At the r²SCAN+rVV10 level, B and Gd co-doped wurtzite AlN (8.33% and 8.33% of cation sites, respectively) (stress-free, one quasi-random Al40B4Gd4N48 cell) (remark: this method missed its lab check) shows a thickness-extensional coupling factor squared, k_t² of 8.4 %.
According to HSE06, Ge-doped wurtzite AlN with Ge on 18.8% of cation sites and charge-compensating vacancies on 6.25% of cation sites (stress-free, one quasi-random Al36Ge9N48 cell) (remark: the same calculation in r2SCAN+rVV10 missed its lab check) has a thickness-extensional coupling factor squared, k_t² of 6.8 %.